{"formula": "InGaZnO₄ (amorphous)", "case": "Zn atom (bonded to 4 O; 3.98 Å from the defect) at an O vacancy holding one H (charge +1; as H on metal; the missing O was bonded to 1 In, 1 Ga and 2 Zn; nearest metals Ga at 2.0 Å, Zn at 2.2 Å, Zn at 2.4 Å, In at 3.0 Å and Ga at 3.1 Å)", "xc": "LAK on r2SCAN geometries", "remark": "such values missed their lab check; a learned potential made the glass", "QCC C_Q for Zn-67 [MHz]": 16.6}